First-principles data

Calculations on the neutral point defect v$_\text{Zn}$ in Pa$_{2}$AuZn$_{3}$ intermetallic in Fmmm, No. 69 with r²SCAN yield a vacancy-induced change in total magnetic moment of 1.44 μB. With r²SCAN, we obtain for the neutral point defect v$_\text{Hg}$ in MgHgSe$_{2}$ (magnesium mercury selenide) in I$\bar{4}$2d, No. 122 a vacancy-induced change in total magnetic moment of 0.00 μB. With r²SCAN, we obtain for a neutral Se vacancy in SiSe in Cmc21 a vacancy-induced change in total magnetic moment of 0.00 μB. Calculations on a neutral O vacancy in LaAgO2 in R-3m with r²SCAN yield a vacancy-induced change in total magnetic moment of 0.00 μB. Calculations on the neutral point defect v$_\text{Se}$ in BaEr$_{2}$Se$_{4}$ (barium erbium selenide) in Pnma, No. 62 with r²SCAN+rVV10 (remark: 4f moments left out) yield a vacancy-induced change in total magnetic moment of 0.86 μB. Calculations on the neutral point defect v$_\text{O}$ in MgIrO$_{4}$ (magnesium iridium oxide) in P2$_{1}$/c, No. 14 with GGA-PBEsol yield a vacancy-induced change in total magnetic moment of 1.15 μB. Calculations on the neutral point defect v$_\text{Ca}$ in CaAg$_{9}$Al$_{2}$ intermetallic in I4$_{1}$/amd, No. 141 with r²SCAN yield a vacancy-induced change in total magnetic moment of 0.00 μB. With r²SCAN, we obtain for a neutral Zn vacancy in AgZnGaSe3 in C2221 a vacancy-induced change in total magnetic moment of 0.00 μB. Calculations on the neutral point defect v$_\text{O}$ in calcite-type InBO$_{3}$ with r²SCAN yield a vacancy-induced change in total magnetic moment of 0.00 μB. Calculations on the neutral point defect v$_\text{Fe}$ in Fe$_{3}$Pd$_{4}$Cu intermetallic in P4/mmm, No. 123 with r²SCAN yield a vacancy-induced change in total magnetic moment of -3.2 μB. Calculations on the neutral point defect v$_\text{N}$ in Zr$_{2}$TiN (zirconium titanium nitride) in Immm, No. 71 with r²SCAN yield a vacancy-induced change in total magnetic moment of 0.00 μB. With r²SCAN+rVV10, we obtain for the neutral point defect v$_\text{Te}$ in Rb$_{2}$Pb$_{2}$Te$_{3}$ (rubidium lead telluride) in Pnma, No. 62 a vacancy-induced change in total magnetic moment of 0.00 μB.